{"formula": "the aqueous cleavage of the Si-H bond of SiH3-H by water (helped by NH3)", "case": "3 further explicit waters, etchant at 1 mol/L, associative path", "xc": "ωB97M-V/C-PCM//B3LYP-D4", "remark": "this method missed its lab check", "Gibbs energy of the reactant complex relative to the separated reactants (25 °C) [kJ/mol]": 31.4, "Gibbs energy of the first transition state relative to the separated reactants (Si-O forms and H transfer, 25 °C) [kJ/mol]": 73.5, "Gibbs energy of the first intermediate relative to the separated reactants (adduct, 25 °C) [kJ/mol]": 67.9, "Gibbs energy of the second intermediate relative to the separated reactants (with the bond broken and a new group on the center, 25 °C) [kJ/mol]": 82.4, "Gibbs energy of the product complex relative to the separated reactants (25 °C) [kJ/mol]": -32.9}
{"formula": "aqueous cleavage of the Ge-H bond of Ge(GeH3)3-H (a cluster model of germanium) by acid hydrolysis with H3O⁺", "case": "direct mechanism with no adduct intermediate, 3 additional explicit waters, etchant concentration 1 mol/L", "xc": "PBE0-D3(BJ)/SMD//B3LYP-D4", "remark": "this method missed its lab check", "Gibbs energy of the reactant complex relative to the separated reactants (25 °C) [kJ/mol]": 30.5, "Gibbs energy of the transition state relative to the separated reactants (Ge-O forms, Ge-H breaks and 2 H transfers, 25 °C) [kJ/mol]": 142.3, "Gibbs energy of the product complex relative to the separated reactants (25 °C) [kJ/mol]": 34.1}
{"formula": "solution-phase oxidation by HO2⁻ of the Si–Si linkage in SiH2(SiH3)–SiH3 (a cluster mimicking silicon, with water as solvent)", "case": "with 1 more explicit water and 1 M etchant, oxidation over multiple steps", "xc": "ωB97M-V/C-PCM//B3LYP-D4", "remark": "this method missed its lab check; with so few waters the separated reactants lie too high, so the etchant seems too reactive", "Gibbs energy of the reactant complex relative to the separated reactants (25 °C) [kJ/mol]": 14.4, "Gibbs energy of the first transition state relative to the separated reactants (Si-O forms, 25 °C) [kJ/mol]": 14.0, "Gibbs energy of the intermediate relative to the separated reactants (with the bond whole, 25 °C) [kJ/mol]": -5.7, "Gibbs energy of the second transition state relative to the separated reactants (Si-O forms, Si-Si breaks and O-O breaks, 25 °C) [kJ/mol]": 19.3, "Gibbs energy of the product complex relative to the separated reactants (25 °C) [kJ/mol]": -511.8}
{"formula": "aqueous HF/HCl etching of the B–O bond of BF2-OSi(OH)3 (borosilicate glass cluster model)", "case": "with 3 extra water molecules treated explicitly, 1 mol L⁻¹ preassembled etchant, via an associative pathway", "xc": "PBE0-D3(BJ)/SMD//B3LYP-D4", "remark": "this method missed its lab check", "Gibbs energy of the reactant complex relative to the separated reactants (25 °C) [kJ/mol]": 16.2, "Gibbs energy of the first intermediate relative to the separated reactants (adduct, 25 °C) [kJ/mol]": -31.1, "Gibbs energy of the second intermediate relative to the separated reactants (adduct, 25 °C) [kJ/mol]": -21.8, "Gibbs energy of the product complex relative to the separated reactants (25 °C) [kJ/mol]": -29.3}
{"formula": "Si-O bond-breaking step in wet etching of SiO2 (modeled by the Si(OSiH3)(OH)2-OH cluster) by liquid water", "case": "extra explicit H2O: 3, medium: pure water, mechanism: associative", "xc": "PBE0-D3(BJ)/SMD//B3LYP-D4", "remark": "this method missed its lab check", "Gibbs energy of the reactant complex relative to the separated reactants (25 °C) [kJ/mol]": 5.6, "Gibbs energy of the first transition state relative to the separated reactants (Si-O forms, 25 °C) [kJ/mol]": 56.8, "Gibbs energy of the first intermediate relative to the separated reactants (adduct, 25 °C) [kJ/mol]": 55.1, "Gibbs energy of the second intermediate relative to the separated reactants (adduct, 25 °C) [kJ/mol]": 79.2, "Gibbs energy of the third intermediate relative to the separated reactants (adduct, 25 °C) [kJ/mol]": 53.9, "Gibbs energy of the fourth transition state relative to the separated reactants (Si-O breaks, 25 °C) [kJ/mol]": 58.6}
{"formula": "NH3-assisted Si(NH2)F2-NHSiH3 + H2O reaction (aqueous Si–N cleavage, silicon nitride cluster model)", "case": "3 additional explicit water molecules, 1 M etchant, associative mechanism", "xc": "ωB97M-V/C-PCM//B3LYP-D4", "remark": "this method missed its lab check", "Gibbs energy of the reactant complex relative to the separated reactants (25 °C) [kJ/mol]": 32.7, "Gibbs energy of the first transition state relative to the separated reactants (Si-O forms and H transfer, 25 °C) [kJ/mol]": 49.3, "Gibbs energy of the first intermediate relative to the separated reactants (adduct, 25 °C) [kJ/mol]": -5.0, "Gibbs energy of the second transition state relative to the separated reactants (H transfer, 25 °C) [kJ/mol]": 0.8, "Gibbs energy of the second intermediate relative to the separated reactants (adduct, 25 °C) [kJ/mol]": -23.8, "Gibbs energy of the third transition state relative to the separated reactants (Si-O forms, 25 °C) [kJ/mol]": 18.0}
{"formula": "the aqueous oxidation of the Ge-H bond of GeH2(SiH3)-H (a cluster model of SiGe) by H2O2 with HF", "case": "3 further explicit waters, etchant at 1 mol/L, its parts already together, one-step oxidation", "xc": "PBE0-D3(BJ)/SMD//B3LYP-D4", "remark": "this method missed its lab check", "Gibbs energy of the reactant complex relative to the separated reactants (25 °C) [kJ/mol]": 24.1, "Gibbs energy of the transition state relative to the separated reactants (Ge-O forms, H-O forms, Ge-H breaks, O-O breaks and H transfer, 25 °C) [kJ/mol]": 120.7, "Gibbs energy of the product complex relative to the separated reactants (25 °C) [kJ/mol]": -342.0}
{"formula": "the aqueous cleavage of the Si-H bond of SiH2(CH3)-H (a cluster model of hydrogen-rich SiC or SiCO) by water", "case": "3 further explicit waters, in pure water, direct path with no adduct", "xc": "LC-ωPBE-D3(BJ)/SMD//B3LYP-D4", "remark": "this method missed its lab check", "Gibbs energy of the reactant complex relative to the separated reactants (25 °C) [kJ/mol]": 17.4, "Gibbs energy of the transition state relative to the separated reactants (Si-O forms, Si-H breaks and 4 H transfers, 25 °C) [kJ/mol]": 135.6, "Gibbs energy of the product complex relative to the separated reactants (25 °C) [kJ/mol]": -45.9}
{"formula": "aqueous cleavage of the Ti-N bond of Ti(NH2)3-NHTi(NH2)3 (a cluster model of a nitrogen-rich nitride of Ti) by water", "case": "hydrolytic cleavage in neat water with 3 additional explicit waters", "xc": "ωB97M-V/C-PCM//B3LYP-D4", "remark": "this method missed its lab check; includes the metal's uptake of water; the metal may hold too few waters; forms with a further bridge, which can be much lower, were left out", "Gibbs energy of the reactant complex relative to the separated reactants (25 °C) [kJ/mol]": -342.3, "Gibbs energy of the transition state relative to the separated reactants (Ti-N breaks, 25 °C) [kJ/mol]": -309.8}
{"formula": "H3PO4-mediated cleavage of the Si–N bond in the Si-rich SiN_x cluster Si(SiH3)2(NH2)–NHSiH3 in aqueous solution", "case": "3 additional explicit water molecules, 1 M etchant, associative mechanism", "xc": "ωB97M-V/SMD//B3LYP-D4", "remark": "this method missed its lab check", "Gibbs energy of the reactant complex relative to the separated reactants (25 °C) [kJ/mol]": 1.5, "Gibbs energy of the first intermediate relative to the separated reactants (adduct, 25 °C) [kJ/mol]": -17.0, "Gibbs energy of the second transition state relative to the separated reactants (H transfer, 25 °C) [kJ/mol]": 0.2, "Gibbs energy of the second intermediate relative to the separated reactants (adduct, 25 °C) [kJ/mol]": -26.2, "Gibbs energy of the product complex relative to the separated reactants (25 °C) [kJ/mol]": -17.4}
{"formula": "reaction Si(OH)F2-OSi(OH)3 + HO2⁻ (aq, Si-O cleavage, anion O-O bond kept, SiO2 cluster model)", "case": "3 additional explicit water molecules, 1 M etchant, associative mechanism", "xc": "ωB97M-V/C-PCM//B3LYP-D4", "remark": "this method missed its lab check", "Gibbs energy of the reactant complex relative to the separated reactants (25 °C) [kJ/mol]": -54.8, "Gibbs energy of the first transition state relative to the separated reactants (Si-O forms and H transfer, 25 °C) [kJ/mol]": -18.4, "Gibbs energy of the first intermediate relative to the separated reactants (adduct, 25 °C) [kJ/mol]": -57.3, "Gibbs energy of the second transition state relative to the separated reactants (Si-O forms, 25 °C) [kJ/mol]": -11.7, "Gibbs energy of the second intermediate relative to the separated reactants (adduct, 25 °C) [kJ/mol]": -20.7, "Gibbs energy of the third transition state relative to the separated reactants (3 H transfers, 25 °C) [kJ/mol]": 17.0}
{"formula": "aqueous-phase reaction ScF2(H2O)-NHSc(OH)2(H2O) + H2O2 breaking the Sc-N bond but not the O-O bond of H2O2 (cluster model of ScN)", "case": "explicit solvation by 3 further H2O, 1 mol dm⁻³ etchant, mechanism in which the metal first coordinates the new ligand", "xc": "PBE0-D3(BJ)/SMD//B3LYP-D4", "remark": "this method missed its lab check; includes the metal's uptake of water; the metal may hold too few waters; forms with a further bridge, which can be much lower, were left out", "Gibbs energy of the reactant complex relative to the separated reactants (25 °C) [kJ/mol]": -61.7, "Gibbs energy of the first transition state relative to the separated reactants (Sc-O forms and H transfer, 25 °C) [kJ/mol]": -32.9, "Gibbs energy of the intermediate relative to the separated reactants (with the bond whole and a new group other than water on the metal, 25 °C) [kJ/mol]": -73.6, "Gibbs energy of the second transition state relative to the separated reactants (Sc-N breaks and H transfer, 25 °C) [kJ/mol]": -36.6, "Gibbs energy of the product complex relative to the separated reactants (25 °C) [kJ/mol]": -135.8}
{"formula": "the aqueous cleavage of the Si-Si bond of SiH(OH)-Si on an edge of a ten-atom cage cut from silicon and capped with H, as on a (100) face (a cluster model of silicon) by F⁻ with NH4⁺", "case": "3 further explicit waters, etchant at 1 mol/L, its parts already together, associative path", "xc": "ωB97M-V/C-PCM//B3LYP-D4", "remark": "this method missed its lab check", "Gibbs energy of the reactant complex relative to the separated reactants (25 °C) [kJ/mol]": 17.7, "Gibbs energy of the first transition state relative to the separated reactants (Si-F forms, 25 °C) [kJ/mol]": 43.6, "Gibbs energy of the first intermediate relative to the separated reactants (adduct, 25 °C) [kJ/mol]": 28.7, "Gibbs energy of the second transition state relative to the separated reactants (Si-Si breaks, 25 °C) [kJ/mol]": 42.6, "Gibbs energy of the second intermediate relative to the separated reactants (with the bond broken and a new group on the center, 25 °C) [kJ/mol]": 32.4, "Gibbs energy of the third transition state relative to the separated reactants (H transfer, 25 °C) [kJ/mol]": 41.7}
{"formula": "H3O⁺-assisted hydrolysis of MoO2(OH)–OMoO2OH (a cluster mimicking MoO3) at the Mo–O bond in water", "case": "with 6 extra water molecules treated explicitly, 1 mol L⁻¹ etchant, via hydrolysis", "xc": "PBE0-D3(BJ)/SMD//B3LYP-D4", "remark": "this method missed its lab check; includes the metal's uptake of water; the metal may hold too few waters; forms with a further bridge, which can be much lower, were left out", "Gibbs energy of the reactant complex relative to the separated reactants (25 °C) [kJ/mol]": 16.9, "Gibbs energy of the transition state relative to the separated reactants (Mo-O breaks, 25 °C) [kJ/mol]": 52.0, "Gibbs energy of the product complex relative to the separated reactants (25 °C) [kJ/mol]": 45.9}
{"formula": "the aqueous cleavage of the Si-C bond of SiF3-CH2SiH3 (a cluster model of SiC or SiCO) by H3PO4", "case": "3 further explicit waters, etchant at 1 mol/L, associative path", "xc": "ωB97M-V/C-PCM//B3LYP-D4", "remark": "this method missed its lab check", "Gibbs energy of the reactant complex relative to the separated reactants (25 °C) [kJ/mol]": 40.7, "Gibbs energy of the first transition state relative to the separated reactants (2 Si-O bonds form, 25 °C) [kJ/mol]": 83.0, "Gibbs energy of the intermediate relative to the separated reactants (adduct, 25 °C) [kJ/mol]": 52.6, "Gibbs energy of the second transition state relative to the separated reactants (Si-C breaks and H transfer, 25 °C) [kJ/mol]": 150.7, "Gibbs energy of the product complex relative to the separated reactants (25 °C) [kJ/mol]": -59.5}
{"formula": "the aqueous cleavage of the Ge-Si bond of Ge(SiH3)3-SiH3 (a cluster model of SiGe) by HF with H3O⁺", "case": "3 further explicit waters, etchant at 1 mol/L, its parts already together, direct path with no adduct", "xc": "ωB97M-V/SMD//B3LYP-D4", "remark": "this method missed its lab check", "Gibbs energy of the reactant complex relative to the separated reactants (25 °C) [kJ/mol]": 33.6, "Gibbs energy of the transition state relative to the separated reactants (Ge-F forms, Ge-Si breaks and 3 H transfers, 25 °C) [kJ/mol]": 198.6, "Gibbs energy of the product complex relative to the separated reactants (25 °C) [kJ/mol]": 30.2}
{"formula": "aqueous GaF2(H2O)-OGa(OH)2(H2O) + HCl reaction (Ga–O cleavage, Ga2O3 cluster model)", "case": "3 extra explicit H2O, [preassociated etchant] = 1 M, via initial coordination of the entering group to the metal", "xc": "PBE0-D3(BJ)/SMD//B3LYP-D4", "remark": "this method missed its lab check; includes the metal's uptake of water; the metal may hold too few waters; forms with a further bridge, which can be much lower, were left out", "Gibbs energy of the reactant complex relative to the separated reactants (25 °C) [kJ/mol]": -36.5, "Gibbs energy of the first transition state relative to the separated reactants (Ga-Cl forms, 25 °C) [kJ/mol]": -13.2, "Gibbs energy of the intermediate relative to the separated reactants (with the bond whole and a new group other than water on the metal, 25 °C) [kJ/mol]": -41.3, "Gibbs energy of the second transition state relative to the separated reactants (Ga-O breaks, 25 °C) [kJ/mol]": -11.8}
{"formula": "reaction of the Ta2O5 model cluster TaO(OH)2-OTaO(OH)2 with HF2⁻ and NH4⁺ in water that breaks the Ta–O bond", "case": "3 extra explicit H2O, [preassociated etchant] = 1 M, via initial coordination of the entering group to the metal", "xc": "LC-ωPBE-D3(BJ)/SMD//B3LYP-D4", "remark": "this method missed its lab check; includes the metal's uptake of water; the metal may hold too few waters; forms with a further bridge, which can be much lower, were left out", "Gibbs energy of the reactant complex relative to the separated reactants (25 °C) [kJ/mol]": -75.1, "Gibbs energy of the first intermediate relative to the separated reactants (with the bond whole and a new group other than water on the metal, 25 °C) [kJ/mol]": -136.3, "Gibbs energy of the third transition state relative to the separated reactants (2 H transfers, 25 °C) [kJ/mol]": -112.7, "Gibbs energy of the third intermediate relative to the separated reactants (with the bond whole and a new group other than water on the metal, 25 °C) [kJ/mol]": -146.1, "Gibbs energy of the product complex relative to the separated reactants (25 °C) [kJ/mol]": -135.4}
{"formula": "Ge-Ge bond of Ge(GeH3)3-GeH3, a cluster model of Ge, cleaved in water by acid hydrolysis with H3O⁺", "case": "direct mechanism with no adduct intermediate, 3 additional explicit waters, etchant concentration 1 mol/L", "xc": "ωB97M-V/C-PCM//B3LYP-D4", "remark": "this method missed its lab check", "Gibbs energy of the reactant complex relative to the separated reactants (25 °C) [kJ/mol]": 60.0, "Gibbs energy of the transition state relative to the separated reactants (Ge-O forms, Ge-Ge breaks and 2 H transfers, 25 °C) [kJ/mol]": 225.8, "Gibbs energy of the product complex relative to the separated reactants (25 °C) [kJ/mol]": 78.9}
{"formula": "aqueous oxidation of the Si-H bond of SiH(NH2)2-H (a cluster model of hydrogen-rich nitride or polysilazane) by peracetic acid", "case": "with 3 extra water molecules treated explicitly, 1 mol L⁻¹ etchant, oxidation via a multistep mechanism", "xc": "LC-ωPBE-D3(BJ)/SMD//B3LYP-D4", "remark": "this method missed its lab check", "Gibbs energy of the reactant complex relative to the separated reactants (25 °C) [kJ/mol]": 25.0, "Gibbs energy of the intermediate relative to the separated reactants (adduct, 25 °C) [kJ/mol]": -23.0, "Gibbs energy of the second transition state relative to the separated reactants (H-O forms, Si-H breaks and O-O breaks, 25 °C) [kJ/mol]": 52.8, "Gibbs energy of the product complex relative to the separated reactants (25 °C) [kJ/mol]": -512.4}
{"formula": "silicon nitride wet-etch step in which aqueous HF with HCl breaks the Si-N bond of the model cluster Si(NHSiH3)2(NH2)-NH2", "case": "with 3 extra water molecules treated explicitly, 1 mol L⁻¹ preassembled etchant, via an associative pathway", "xc": "r2SCAN-D4/SMD//B3LYP-D4", "remark": "this method missed its lab check", "Gibbs energy of the reactant complex relative to the separated reactants (25 °C) [kJ/mol]": -28.5, "Gibbs energy of the first transition state relative to the separated reactants (Si-F forms, 25 °C) [kJ/mol]": -13.3, "Gibbs energy of the intermediate relative to the separated reactants (adduct, 25 °C) [kJ/mol]": -109.3, "Gibbs energy of the second transition state relative to the separated reactants (Si-N breaks, 25 °C) [kJ/mol]": -51.6, "Gibbs energy of the product complex relative to the separated reactants (25 °C) [kJ/mol]": -149.4}
{"formula": "the aqueous cleavage of the In-N bond of InF2(H2O)-NHIn(OH)2(H2O) (a cluster model of InN) by OH⁻", "case": "3 further explicit waters, etchant at 1 mol/L, hydrolysis", "xc": "r2SCAN-D4/SMD//B3LYP-D4", "remark": "this method missed its lab check; includes the metal's uptake of water; the metal may hold too few waters; forms with a further bridge, which can be much lower, were left out", "Gibbs energy of the reactant complex relative to the separated reactants (25 °C) [kJ/mol]": -82.2, "Gibbs energy of the transition state relative to the separated reactants (In-N breaks, 25 °C) [kJ/mol]": -23.7, "Gibbs energy of the product complex relative to the separated reactants (25 °C) [kJ/mol]": -99.4}
{"formula": "aqueous Al(OH)2(H2O)-NHAl(OH)2(H2O) + H3PO4 reaction (Al–N cleavage, AlN cluster model)", "case": "explicit solvation by 3 further H2O, 1 mol dm⁻³ etchant, mechanism in which the metal first coordinates the new ligand", "xc": "LC-ωPBE-D3(BJ)/SMD//B3LYP-D4", "remark": "this method missed its lab check; includes the metal's uptake of water; the metal may hold too few waters; forms with a further bridge, which can be much lower, were left out", "Gibbs energy of the reactant complex relative to the separated reactants (25 °C) [kJ/mol]": -29.4, "Gibbs energy of the first transition state relative to the separated reactants (Al-O forms, 25 °C) [kJ/mol]": -11.1, "Gibbs energy of the product complex relative to the separated reactants (25 °C) [kJ/mol]": -109.3}
{"formula": "solution-phase oxidation by HO2⁻ of the Si–Si linkage in Si(SiH3)(OH)2–SiH3 (a cluster mimicking silicon, with water as solvent)", "case": "no additional explicit water molecules, 1 M etchant, stepwise oxidation", "xc": "ωB97M-V/SMD//B3LYP-D4", "remark": "this method missed its lab check; with so few waters the separated reactants lie too high, so the etchant seems too reactive", "Gibbs energy of the reactant complex relative to the separated reactants (25 °C) [kJ/mol]": -27.2, "Gibbs energy of the first transition state relative to the separated reactants (Si-O forms and H transfer, 25 °C) [kJ/mol]": -2.2, "Gibbs energy of the intermediate relative to the separated reactants (adduct, 25 °C) [kJ/mol]": -34.4, "Gibbs energy of the second transition state relative to the separated reactants (Si-O forms, Si-Si breaks and O-O breaks, 25 °C) [kJ/mol]": -18.4, "Gibbs energy of the product complex relative to the separated reactants (25 °C) [kJ/mol]": -578.1}
{"formula": "Si–Ge oxidation by ClO⁻(aq) in SiGe modeled as the SiH2(OH)-GeH3 cluster", "case": "one-step oxidation pathway at c_etchant = 1 M, model with 3 additional explicit H₂O", "xc": "ωB97M-V/SMD//B3LYP-D4", "remark": "this method missed its lab check", "Gibbs energy of the reactant complex relative to the separated reactants (25 °C) [kJ/mol]": 17.5, "Gibbs energy of the transition state relative to the separated reactants (Si-O forms, Ge-O forms, Si-Ge breaks and O-Cl breaks, 25 °C) [kJ/mol]": 33.8, "Gibbs energy of the product complex relative to the separated reactants (25 °C) [kJ/mol]": -427.2}
{"formula": "aqueous-phase reaction of H2O2 with the zirconium silicate model cluster Zr(OH)3–OSi(OH)3 that breaks the Zr–O bond but preserves the O–O bond", "case": "explicit solvation by 3 further H2O, 1 mol dm⁻³ etchant, mechanism in which the metal first coordinates the new ligand", "xc": "PBE0-D3(BJ)/SMD//B3LYP-D4", "remark": "this method missed its lab check; includes the metal's uptake of water; the metal may hold too few waters; forms with a further bridge, which can be much lower, were left out", "Gibbs energy of the reactant complex relative to the separated reactants (25 °C) [kJ/mol]": -26.1, "Gibbs energy of the third transition state relative to the separated reactants (2 H transfers, 25 °C) [kJ/mol]": -21.1}
{"formula": "aqueous cleavage of the Si-P bond of Si(OH)3-PH2 (a cluster model of phosphorus-doped silicon) by HF", "case": "3 additional explicit water molecules, 1 M etchant, associative mechanism", "xc": "DLPNO-CCSD(T)/CBS//B3LYP-D4 plus ωB97M-V/SMD solvation", "remark": "this method missed its lab check", "Gibbs energy of the reactant complex relative to the separated reactants (25 °C) [kJ/mol]": 23.3, "Gibbs energy of the first transition state relative to the separated reactants (Si-F forms and 2 H transfers, 25 °C) [kJ/mol]": 71.1, "Gibbs energy of the intermediate relative to the separated reactants (adduct, 25 °C) [kJ/mol]": 43.5, "Gibbs energy of the second transition state relative to the separated reactants (Si-P breaks and H transfer, 25 °C) [kJ/mol]": 59.4, "Gibbs energy of the product complex relative to the separated reactants (25 °C) [kJ/mol]": -93.9}
{"formula": "HF2⁻(aq) with NH4⁺(aq) cleaving the Si-Si bond of SiH-Si at a corner of a ten-atom silicon cluster capped with H modelling a (111) surface", "case": "with 3 extra water molecules treated explicitly, 1 mol L⁻¹ preassembled etchant, via an associative pathway", "xc": "r2SCAN-D4/SMD//B3LYP-D4", "remark": "this method missed its lab check", "Gibbs energy of the reactant complex relative to the separated reactants (25 °C) [kJ/mol]": 31.4, "Gibbs energy of the first transition state relative to the separated reactants (Si-F forms and 2 H transfers, 25 °C) [kJ/mol]": 74.7, "Gibbs energy of the first intermediate relative to the separated reactants (adduct, 25 °C) [kJ/mol]": 71.3, "Gibbs energy of the second intermediate relative to the separated reactants (with the bond broken and a new group on the center, 25 °C) [kJ/mol]": 109.8, "Gibbs energy of the third transition state relative to the separated reactants (2 H transfers, 25 °C) [kJ/mol]": 112.2, "Gibbs energy of the product complex relative to the separated reactants (25 °C) [kJ/mol]": -24.0}
{"formula": "splitting of the Si-H bond of the SiGe model compound SiH(GeH3)(OH)-H by the F⁻ anion in water", "case": "3 additional explicit water molecules, 1 M etchant, associative mechanism", "xc": "PBE0-D3(BJ)/SMD//B3LYP-D4", "remark": "this method missed its lab check", "Gibbs energy of the reactant complex relative to the separated reactants (25 °C) [kJ/mol]": 11.4, "Gibbs energy of the first intermediate relative to the separated reactants (adduct, 25 °C) [kJ/mol]": 34.6, "Gibbs energy of the second intermediate relative to the separated reactants (with the bond broken and a new group on the center, 25 °C) [kJ/mol]": 73.8, "Gibbs energy of the third transition state relative to the separated reactants (2 H transfers, 25 °C) [kJ/mol]": 73.9, "Gibbs energy of the product complex relative to the separated reactants (25 °C) [kJ/mol]": -39.7}
{"formula": "F⁻-induced Si–O bond scission in the SiGe model cluster Si(GeH3)3-OH in water", "case": "3 additional explicit water molecules, 1 M etchant, associative mechanism", "xc": "LC-ωPBE-D3(BJ)/SMD//B3LYP-D4", "remark": "this method missed its lab check", "Gibbs energy of the reactant complex relative to the separated reactants (25 °C) [kJ/mol]": 20.6, "Gibbs energy of the first transition state relative to the separated reactants (Si-F forms, 25 °C) [kJ/mol]": 59.0, "Gibbs energy of the intermediate relative to the separated reactants (adduct, 25 °C) [kJ/mol]": 45.0, "Gibbs energy of the second transition state relative to the separated reactants (Si-O breaks and 2 H transfers, 25 °C) [kJ/mol]": 93.7, "Gibbs energy of the product complex relative to the separated reactants (25 °C) [kJ/mol]": 86.4}
{"formula": "Si–Br bond scission by OH⁻(aq) in the Si(SiH3)3–Br cluster representing a halogen-etched Si surface", "case": "direct mechanism with no adduct intermediate, 4 additional explicit waters, etchant concentration 1 mol/L", "xc": "r2SCAN-D4/SMD//B3LYP-D4", "remark": "this method missed its lab check", "Gibbs energy of the reactant complex relative to the separated reactants (25 °C) [kJ/mol]": 31.2, "Gibbs energy of the product complex relative to the separated reactants (25 °C) [kJ/mol]": -85.3}
{"formula": "OH⁻-induced rupture of the Si–Si bond in the model SiGe cluster Si(OH)3-Si(SiH3)2GeH3 in water", "case": "3 additional explicit water molecules, 1 M etchant, associative mechanism", "xc": "ωB97M-V/C-PCM//B3LYP-D4", "remark": "this method missed its lab check", "Gibbs energy of the reactant complex relative to the separated reactants (25 °C) [kJ/mol]": -21.0, "Gibbs energy of the first transition state relative to the separated reactants (Si-O forms and H transfer, 25 °C) [kJ/mol]": 30.2, "Gibbs energy of the first intermediate relative to the separated reactants (adduct, 25 °C) [kJ/mol]": 7.8, "Gibbs energy of the second intermediate relative to the separated reactants (with the bond broken and a new group on the center, 25 °C) [kJ/mol]": -69.2, "Gibbs energy of the third transition state relative to the separated reactants (H transfer, 25 °C) [kJ/mol]": -38.4, "Gibbs energy of the product complex relative to the separated reactants (25 °C) [kJ/mol]": -101.0}